compound  system  method  remark  nuclear quadrupole coupling constant C_Q of ¹⁷O [MHz]
Ga2O3 with an amorphous structure  O atom (bonded to 3 Ga; 2.44 Å from the defect) at interstitial H (charge -1; as a hydroxyl; nearest metals Ga at 2.4 Å, Ga at 2.5 Å, Ga at 2.6 Å, Ga at 2.6 Å and Ga at 2.9 Å)  HSE06 on r²SCAN geometries  such values missed their lab check; a learned potential made the glass; metals trap two of the electrons; includes a lasting rearrangement of the glass  5.97
amorphous indium zinc oxide with an atomic In:Zn ratio of 5:1  O atom (bonded to 4 In; 3.40 Å from the defect) at interstitial H (charge -1; as H on metal; nearest metals In at 1.7 Å, In at 2.5 Å, In at 3.1 Å, In at 3.3 Å and In at 3.4 Å)  HSE06 on r²SCAN geometries  such values missed their lab check; a learned potential made the glass; usually not the lowest form at this charge; includes a lasting rearrangement of the glass  2.96
amorphous In-Ga-Zn oxide (In:Ga:Zn = 2:1:3)  O atom (bonded to 2 In and 2 Zn at 2.01 to 2.24 Å), defect-free, quenched sample 3  LAK on r²SCAN geometries  such values missed their lab check; a learned potential made the glass  2.98
amorphous indium zinc oxide with an atomic In:Zn ratio of 2:1  O atom (bonded to 4 In at 2.12 to 2.22 Å), undefected host, quenched structure no. 7  r²SCAN with semicore states  such values missed their lab check; a learned potential made the glass  3.21
amorphous indium zinc oxide with an atomic In:Zn ratio of 1:3  O atom (bonded to 4 Zn; 3.71 Å from the defect) at two interstitial H from a split H2 (charge 0; as one H on metal and a hydroxyl; the metals nearest to either H are Zn at 1.6 Å, Zn at 1.7 Å, Zn at 2.5 Å, Zn at 2.5 Å and In at 2.7 Å)  LAK on r²SCAN geometries  such values missed their lab check; a learned potential made the glass; includes a lasting rearrangement of the glass  2.09
amorphous indium gallium oxide with an atomic In:Ga ratio of 2:1  O atom (bonded to 2 In and 1 Ga; to 3 In and 1 Ga without the defect; 2.30 Å from the defect) at an O vacancy (charge 0; the missing O was bonded to 4 In; nearest metals In at 1.8 Å, In at 2.1 Å, In at 2.3 Å, In at 2.7 Å and Ga at 3.7 Å)  LAK on r²SCAN geometries  such values missed their lab check; a learned potential made the glass  4.66
amorphous In-Ga oxide (In:Ga = 1:2)  O atom (bonded to 1 In and 2 Ga; 3.23 Å from the defect) (the higher in coupling of 2 such) at an O vacancy (charge 0; the missing O was bonded to 3 Ga; nearest metals Ga at 1.5 Å, Ga at 1.6 Å, Ga at 2.6 Å, In at 3.1 Å and Ga at 3.4 Å)  HSE06 on r²SCAN geometries  such values missed their lab check; a learned potential made the glass  6.67
amorphous InGaZnO_x (In/Ga/Zn molar ratio 1/4/1)  O atom (bonded to 1 In and 2 Ga; 3.48 Å from the defect) at interstitial H (charge +1; as a hydroxyl; nearest metals Ga at 2.4 Å, In at 2.7 Å, Ga at 3.0 Å, Zn at 3.1 Å and Ga at 3.4 Å)  HSE06 on r²SCAN geometries  such values missed their lab check; a learned potential made the glass  7.14